Calculated properties

HCHO* dissociation to CH2* + O* on Cl/Ir(111) with 7.8 Cl atoms/nm², slab cell with a surface area of 1.03 nm² by rev-vdW-DF2 (remark: this method missed its lab check on clean surfaces' barriers; the layer rearranges into a higher form than its reference, and a lower one may exist; an adsorbed state may be short-lived; the barrier may be too high, as the path starts above the reactants' lowest state; the search may have missed a lower arrangement of the layer; a lower path, on which other bonds change too, may exist) → forward activation barrier from the adsorbed reactant 2.13 eV
baddeleyite (zirconium oxide), C–Ge defect pair (C_O–Ge_Zr), energetically preferred configuration in each charge state by HSE06 (remark: not checked against measurements) → ΔE^f (q = -2, EF = Ev, hydrostatic, ΔV/V0 = -1.5%) 134 meV, ΔE^f (q = -2, EF = Ev, hydrostatic, ΔV/V0 = +1.5%) -92 meV, formation enthalpy change of the defect in charge state -2 with -2% equibiaxial strain in the (001) plane, Fermi energy at the valence-band edge 295 meV, formation enthalpy change of the defect in charge state -2 with +2% equibiaxial strain in the (001) plane, Fermi energy at the valence-band edge -236 meV, ΔEf (q = -2, EF = E_VBM) at -1% strain under uniaxial stress along [100] 153 meV, ΔEf (q = -2, EF = E_VBM) at +1% strain under uniaxial stress along [100] -149 meV
β-trisilicon tetranitride in P6_3/m, P–vacancy defect pair (P_Si–V_N), at the N site with 3 Si neighbors (average distance 1.74 Å), spin moment 1 μB in the -1 charge state and 0 μB in the -2 charge state by DD-r²SCAN (remark: one charge is never the lowest (negative U); such barriers missed their lab check, and real ones can be far lower) → classical activation energy for electron capture at charge -1, from the CC diagram 0.23 eV, nonradiative electron capture barrier in the Marcus approximation, charge state -1 before capture 0.07 eV
adsorbate-free Cu(100) surface, ordered monolayer of the thiol C11H22S (R-SH → RS* + ½ H2, R = undec-10-enyl), coverage 5.26 molecules nm⁻², 2 per surface cell by rev-vdW-DF2 (remark: without the metal adatoms that real thiolates bind) → number of gauche torsions along the tails, Ng 0 per cell, average number of bonds to the surface 4 per molecule, average distance from the adsorbate's S to the surface Cu atoms it is bonded to 2.38 Å
amorphous Ta50Si20N30 with one added Zr atom, seeded in the largest open-volume sites and relaxed, site-averaged by RPBE on r²SCAN geometries (remark: the same calculation in r2SCAN missed its lab check; a learned potential made the glass; single hops understate the barrier to diffusion) → lowest single-hop migration barrier 1.98 eV, E_sol(TS) of the lowest-barrier hop, ref. bulk Zr 1.48 eV
splitting of surface-bound PtI into adsorbed platinum and iodine atoms on Pt(111) by RPBE//rev-vdW-DF2 → forward activation barrier from the adsorbed reactant 0.48 eV
gaseous MoEtCl4, name: tetrachloro(ethyl)molybdenum by binary-encounter-Bethe (BEB) theory on Hartree-Fock orbitals with an ωB97M-V threshold (remark: not checked against measurements) → kiz (Maxwellian, Te = 2 eV) 3.4e-16 m³/s, kiz (Maxwellian, Te = 3 eV) 3.3e-15 m³/s
Ti2AlN in P63/mmc, MAX-phase structure by r2SCAN → cell length a 2.976 Å, cell length c 13.617 Å; vs observed: a = 2.991, c = 13.619 Å (H phase)